Calculated properties

Within RPBE//r²SCAN+rVV10, the reaction Zr(NH3)2* + 4 F* → Zr vacancy + ZrF4(NH3)2(g) at a top Zr atom (originally bonded to 6 F) on (1̄11) crystal plane of beta-phase ZrF₄, as a surface (1.80 nm² surface cell) (remark: not checked against measurements; a state may be metastable) is found to have an E_des(etch product) of 0.24 eV.

Within HSE06, the (Hᵢ–Zr_Hf) defect complex in monoclinic HfO₂ (charge 0, spin 1/2, about C1 symmetry, nucleus: O with 3 Hf at 2.13 to 2.26 Å and 1 Zr at 2.17 Å, 2.17 Å from the atom with the most spin) (remark: this charge is never the stable one) is found to have a ¹⁷O hyperfine coupling (A_xx + A_yy + A_zz)/3 of 0.16 MHz, an A_dip(¹⁷O) (A∥ = A_iso + 2A_dip) of -6.88 MHz, a spin-up minus spin-down electron count in the atom's Voronoi cell of 0.077 electrons and a PAW-sphere p spin population of the atom of 0.018 electrons.

the aqueous reaction SiF3(SiH2F) + H2O2 → SiF3(OSiH2F) + H2O (undissociated molecules at 1 mol/L in pure water, no explicit solvent) was studied in PBE0-D3(BJ)/SMD//B3LYP-D4 (remark: checked against only a few measurements), where its free energy of reaction ΔG_r (T = 25 °C) equals -551.9 kJ/mol.

Within HSE06 on r²SCAN geometries, a Zn atom (bonded to 4 O; 2.88 Å from the defect) at interstitial H (charge +1; as a hydroxyl; nearest metals Zn at 2.3 Å, Zn at 2.4 Å, In at 2.7 Å, Zn at 2.9 Å and In at 2.9 Å) in amorphous In-Zn oxide (In:Zn = 2:1) (remark: such values missed their lab check; a learned potential made the glass) is found to have a ⁶⁷Zn C_Q of -23.0 MHz.

The reaction Al-O + CH3OH → Al-OCH3 + H-O of one molecule with one Al-O bond in amorphous LaAlO3 (at one 1.72 Å bond picked as typical, with the attacked Al bonded to 4 O, and the leaving O to 1 Al and 2 La at angles of 127° and 127° to the bond, in the product) was studied in r²SCAN+rVV10 (remark: a learned potential made the glass; other bonds change too; the molecule splits at another bond first; the attacked bond doesn't fully break), where its distance between the attacked Al and the leaving O equals 1.90 angstrom, its d(Al–O) between the attacked atom and the O from the molecule equals 1.89 angstrom, its O(molecule)–H(transferred) distance equals 2.30 angstrom and its interatomic distance between the departing O and the migrating H equals 0.97 angstrom.

An ordered monolayer of the carboxylic acid C13H26O2 (R-COOH → RCOO* + ½ H2, R = dodecyl) on bare CoSi2(111), ending in a Si-Co-Si trilayer was studied in BEEF-vdW on rev-vdW-DF2 geometries (remark: not checked against measurements; a small difference, which magnifies errors; at one density or more, includes a rearrangement of the surface), where its grafting energy per additional molecule between grafting densities of 4.10 and 5.47 nm⁻² (negative = favourable) equals 3.8 eV.

An O vacancy (charge +2; 1.9 Å into the amorphous SiO2 from the interface; nearest its centre are O at 2.3 Å, O at 2.6 Å and Si at 2.6 Å) in a stack of layer of (001)-oriented m-HfO₂ with an amorphous SiO₂ underlayer was studied in PBEsol on HSE06 geometries (remark: atoms' shifts narrowly missed their lab check; one small model of the interface; includes a wider rearrangement of the stack), where its defect-induced initial-state O 1s core-level shift for one atom 2.3 Å from the defect center equals 0.23 eV, its defect-induced initial-state O 1s core-level shift for one atom 2.6 Å from the defect center equals 1.16 eV, its initial-state Si 2p core-electron binding energy shift (ΔCEBE) induced by the defect on one atom lying 2.6 Å from its centre, the lower in value of 2 classes at that radius equals 0.67 eV, its initial-state contribution to the defect-induced Si 2p binding-energy shift ΔE_B of an individual atom 2.6 Å from the defect center (algebraically higher of 2 distinct shifts at that distance) equals 1.32 eV, its initial-state O 1s core-electron binding energy shift (ΔCEBE) induced by the defect on one atom lying 2.7 Å from its centre, the lower in value of 2 classes at that radius equals 0.40 eV and its initial-state contribution to the defect-induced O 1s binding-energy shift ΔE_B of an individual atom 2.7 Å from the defect center (algebraically higher of 2 distinct shifts at that distance) equals 0.93 eV.

the gas-phase reaction of Pt(CH₂CHCH₂)₂ with CH₃CH₂I giving the oxidative-addition product Pt(CH₂CHCH₂)₂(C₂H₅)I was studied in ωB97X-D3(BJ), where its S(products) − S(reactants) at 298 K and 1 bar equals -178.7 J/(mol K) and its reaction zero-point energy change ΔE_ZPE equals 8.7 kJ/mol.

Within ωB97X-D3(BJ), gaseous Mo(CH3)4F2 is found to have a magnitude of the dipole moment of 2.33 D.

a bilayer of α-In2Se3-type In2S3 (fourfold side down) on α-In2Se3-type In2S3 (fourfold side up) in AcBbA BcCaB stacking (at -2% biaxial strain, sites lettered from the bottom, anions in capitals) was studied in rev-vdW-DF2 (remark: not checked against measurements; a layer's own planes slip at some shifts, so it may keep its form only by symmetry), where its interlayer distance between facing atomic planes equals 2.999 angstrom, its electrostatic potential difference (vacuum above minus vacuum below) equals -0.1 mV, its interlayer C-mode frequency (rigid-layer approximation) equals 13.7 cm^-1, its rigid-layer breathing mode frequency equals 24.7 cm^-1 and its mean on-site electrostatic potential of the top layer with respect to that of the bottom layer equals -0.4 mV.

A neutral As atom on N's site in AlN(101̄0) clean surface (1.23 nm² surface cell) was studied in r²SCAN+rVV10 (remark: includes a rearrangement of the surface), where its Bader partial charge on arsenic in the 3rd atomic layer equals -2.30 e.

Within harmonic transition-state theory on optB88-vdW//rev-vdW-DF2, the reaction H2* + Cl* → HCl* + H* on Al/Rh-terminated RhAl(110) precovered with 6.9 Cl per nm² (1.01 nm² cell) (remark: the same calculation in rev-vdW-DF2 missed its lab check on clean surfaces' barriers) is found to have a log10(k_f/s⁻¹) at 200 °C, per site at unit coverages of 2.6, a log10(k_f/s⁻¹) at 300 °C, per site at unit coverages of 4.4 and a log10(k_f/s⁻¹) at 400 °C, per site at unit coverages of 5.7.

Within PBEsol ΔSCF on r²SCAN+rVV10 geometries, a Si atom (in C3H9Si; bonded to 3 C, and to O of the surface) of reacted SiMe3Cl (split into C3H9Si (on O) and Cl (on Pt)) on Pt(111) surface with a 1/4 ML (2×2) oxygen overlayer in fcc hollow sites (θ = 0.94 nm⁻²) (remark: not checked against measurements; other products may be lower) is found to have a work-function-corrected Si 2p3/2 BE shift (adsorbate-free surface Φ added) relative to Si bonded to 3 C and Cl in gas-phase TMSCl of -1.07 eV.

An I atom (in HIOSb; bonded to Sb; accepting an H bond from O) of the adsorbed product of the step O-SbI2* + H2O → O-SbI(OH)* + HI (earlier: SbI3 binds at O-H and loses I as HI) on OH-terminated α-cristobalite SiO₂(101) bearing 4.9 single Si–OH groups per square nanometer (θ = 0.61 nm⁻²) was studied in r²SCAN on r²SCAN+rVV10 geometries (remark: the product may have lower forms; less sure, as electrons probably drifted into a level that the hole pulls down), where its QTAIM charge of I in the presence of the core hole, including the hole's charge equals 0.20 e and its adsorbate's uptake of Bader electrons in response to core ionisation (overstates the charge transfer) equals 0.15.

the antiphase boundary on (2 3 1) with displacement vector 1/2[1 -1 1] in CsCl-type ScAl was studied in r²SCAN, where its largest interstitial void radius (void center to nearest nucleus) equals 2.03 angstrom.

The removal of one surface atom as SiF4(g) on initially unpassivated 4H-SiC(112̄0) with 11.2 nm⁻² adsorbed F (1.07 nm² surface cell) was studied in rev-vdW-DF2//r²SCAN+rVV10 (remark: not checked against measurements; a rebuilt layer, which a real surface needn't reach; an upper bound), where its removal energy of the most easily removed site found, with surface species providing any ligands equals 2.98 eV.

Within rev-vdW-DF2, Ni(PF₃)₄(ads) on (Ni,Si)-terminated NiSi(111) with N(CH₃)₂(ads) already present at 2.6 nm⁻² (surface cell area 1.54 nm²) is found to have a d(Ni–P) in the adsorbate of 2.10 angstrom and a longest F-P bond length in the adsorbate of 1.58 angstrom.

Within r²SCAN ΔSCF on r²SCAN+rVV10 geometries, a C atom (bonded to 3 H and In; 1.3 Å above the adsorbate-free surface's top heavy atom) of intact adsorbed InMe3 on hydroxylated (1̄11) surface of monoclinic ZrO₂ with 4.5 bridging OH groups per nm² (θ = 0.75 nm⁻²) (remark: its lab check passed, but had no case like this; a bond of the surface opens) is found to have a C 1s BE (vs. E_vac of the adsorbate-free surface, one-point calibration to experiment) of 288.05 eV.

Within PBEsol, Re diffusion along the Σ5(310)[001] STGB in fcc Rh (remark: the same calculation in r2SCAN missed its lab check; not relaxed in its magnetic state) is found to have an energy of the segregated solute minus that at its most stable site in bulk Rh of -0.19 eV.

Within HSE06, the point defect W_Ga in β-Ga₂O₃ (charge +1, spin 1, on the Ga site with 6 O at a mean 2.00 Å, about C1 symmetry, nucleus: Ga with 4 O at 1.83 to 1.85 Å, 3.38 Å from the atom with the most spin) is found to have a ⁶⁹Ga quadrupole coupling constant of 15.4 MHz, an asymmetry parameter of the electric-field-gradient (EFG) tensor of 0.40, a spin-up minus spin-down electron count in the atom's Voronoi cell of 0.006 electrons, a s-orbital spin population in the atom's PAW sphere of 0.004 electrons, a PAW-sphere p spin population of the atom of 0.003 electrons and a d contribution to the site's PAW-sphere spin magnetisation of 0.001 electrons.

N on Si's site with added H near the interface of nitrided SiO2 on Si(001) (2.6 angstroms inside the silicon from interface 1) was studied in HISS (remark: one site in one model; includes a wider rearrangement of the stack; not checked against measurements), where its binding energy with respect to atomic H (positive = exothermic binding), q = -1 → -1 equals 3.55 eV, its binding energy with respect to atomic H (positive = exothermic binding), q = -2 → -2 equals 3.21 eV and its H detachment energy to a free atom (electron chemical potential at the Si conduction band bottom, positive if bound) equals 3.55 eV.

Within LAK on r²SCAN geometries, an In atom (bonded to 4 O; to 5 O without the defect; 2.47 Å from the defect) at an O vacancy (charge +2; the missing O was bonded to 4 In; nearest metals In at 2.0 Å, In at 2.5 Å, In at 2.9 Å, In at 3.0 Å and Zn at 3.2 Å) in amorphous In-Zn-O with In:Zn = 5:1 (remark: such values missed their lab check, which had only other elements; a learned potential made the glass; includes a lasting rearrangement of the glass) is found to have a ¹¹⁵In quadrupolar coupling constant C_Q of 183 MHz.

Silver interstitial at an edge dislocation with Burgers vector b = 1/2⟨110⟩ in Ag (space group Fm3̄m, no. 225) (dislocation with b = 1/2⟨110⟩ lying along ⟨112⟩ in the (111) slip plane, defect–image distance 9.9 Å along the line) was studied in r²SCAN on PBEsol geometries (remark: this method missed its lab check; may not be converged with the cell's size), where its binding energy to the dislocation (positive = attractive) equals 1.69 eV.

Within LC-ωPBE-D3(BJ)/SMD//B3LYP-D4, H₂O(aq) + Sc(OH)₂(NHScCl₂(H₂O))(H₂O)(aq) → Sc(OH)₂(NH₂)(H₂O)(aq) + ScCl₂(OH)(H₂O)(aq) (pure water as a continuum only, non-dissociated solutes at 1 mol/L) (remark: checked against only a few measurements) is found to have a free energy of reaction ΔG_r (T = 25 °C) of -44.5 kJ/mol.